Calculated properties

Within HSE06, TiZn12S13 (I-4, no. 82) is found to have a theoretical density of 3.94 g/cc and a ΔE vs. competing phases of 38 meV atom⁻¹.